First-principles data

Q: What does rVV10 give for SnGeSb2Se5 (R3m)?
A: The incompressibility is 35 GPa.

Q: What does PBEsol give for Al2IrY (Cmcm)?
A: The incompressibility is 104 GPa.

Q: What does PBEsol give for BiZr4As3Se4 (Cm)?
A: The incompressibility is 97 GPa.

Task: estimate the rVV10 result for Ti3S4Se2 (Cm).
Answer: incompressibility 40 GPa

Task: estimate the MACE-MPA-0+D3(BJ) (machine-learned potential) result for Li2KSb (R-3m).
Answer: incompressibility 21 GPa

Task: estimate the MACE-MPA-0 (machine-learned potential) result for Be3Zn3TeSe5 (Cm).
Answer: incompressibility 63 GPa

Task: estimate the HSE06 result for RuSbAs (Pmn21).
Answer: incompressibility 152 GPa

Q: What does PET-MAD-S 1.6 (machine-learned potential) give for ZnCs2I3Cl (Immm)?
A: The incompressibility is 15 GPa.

Q: What does PBEsol give for Cu2Pt3W (P4/mmm)?
A: The incompressibility is 246 GPa.

Q: What does MACE-MPA-0 (machine-learned potential) give for W6B3C (Amm2)?
A: The incompressibility is 392 GPa.

Task: estimate the PBEsol result for Al3PdRh2 (P4/mmm).
Answer: incompressibility 196 GPa

Task: estimate the SG4 result for AlInPSb (P-4m2).
Answer: incompressibility 61 GPa

Task: estimate the PBEsol result for SnNiPdZr (F-43m).
Answer: incompressibility 162 GPa

Task: estimate the PBEsol result for Al2GaBSb4 (Amm2).
Answer: incompressibility 60 GPa

Task: estimate the PBEsol result for Li2K2SeS (Imma).
Answer: incompressibility 28 GPa

Q: What does rigid-ion Morse (force field) give for ZnSr3O4 (Cmmm) (remark: doubtful: it relaxed to a cell whose proportions differ from the given one's by over 8%)?
A: The incompressibility is 73 GPa.